First-principles data

BLYP run on Mg6GeO8 (Fm-3m), -0.8% biaxial strain in the (001) plane (remark: doubtful) finished: orientationally averaged effective hole mass (harmonic average) = 1.594 m₀
PBEsol run on Na2ThSb2 (P-3m1) (remark: doubtful) finished: orientationally averaged effective hole mass (harmonic average) = 0.373 m₀
PBEsol run on Rb2SiH6 (Fm-3m, no. 225) finished: orientationally averaged effective hole mass (harmonic average) = 1.270 m₀
r2SCAN run on chalcopyrite LiInSe2 (I-42d, no. 122) finished: orientationally averaged effective hole mass (harmonic average) = 0.531 m₀
PBEsol run on CsRbI2O6 (Pm, no. 6) finished: orientationally averaged effective hole mass (harmonic average) = 0.686 m₀, median photon energy hν for optical transitions = 7.013 eV
r²SCAN+D3(BJ) run on CCl3F3Si (C2/m, no. 12), at 2 GPa finished: orientationally averaged effective hole mass (harmonic average) = 2.108 m₀
AM05 run on RbTaP2O8 (C2/m, no. 12), +1.5% uniaxial strain along [001], other dimensions held (remark: doubtful) finished: orientationally averaged effective hole mass (harmonic average) = 3.666 m₀
rVV10 run on C46H54Si2 (P-1, no. 2) (remark: doubtful) finished: orientationally averaged effective hole mass (harmonic average) = 2.348 m₀